At the r²SCAN level, Se_Ag (site 2 of 2) in orthorhombic Ag₃AsS₄ (Pmn2₁, No. 31) (1/12 substitution) shows an a of 7.948 angstrom, a unit-cell edge length b of 6.943 angstrom, a cell parameter along the c axis of 6.609 angstrom, an avg. dopant–NN distance (4 neighbors) of 2.811 angstrom and a relative change in mean atomic volume of 0.785 %.

At the PBEsol level, Ba_Y in orthorhombic LaYO₃ (Pnma, No. 62) (1/8 substitution) shows a total spin moment per cell of 1 μB and a highest spin moment of any atom of 0.339 μB.

At the M06-SX level, GaGeS3 (P-31m) shows a strong-absorption onset (α = 10 μm⁻¹) of 3.180 eV, a 589 nm reflectivity of 23.30 %, a 589 nm refractive index of 2.866, a 589 nm extinction coefficient of 0.000, a 193 nm refractive index of 2.837 and a 193 nm extinction coefficient of 1.694.

According to MACE-MPA-0 (machine-learned potential), trigonal BaLaAu₂Zn₂ (P3̄m1, No. 164) has an E_f of -0.6 eV atom⁻¹.